Simulation summary

r2SCAN+rVV10 predicts that BiScBr6 (space group R-3) has a V/N of 30.6 Å³/atom.